Calculated properties

An O atom (bonded to 2 In and 1 Ga; 3.51 Å from the defect) at an O vacancy (charge 0; the missing O was bonded to 2 In and 1 Zn; nearest metals In at 1.7 Å, In at 2.0 Å, Zn at 2.6 Å, Ga at 3.4 Å and Ga at 3.7 Å) in amorphous InGaZnO4 was studied in HSE06 on r2SCAN geometries (remark: such values missed their lab check; a learned potential made the glass), where its quadrupole coupling C_Q of ¹⁷O equals 3.71 MHz.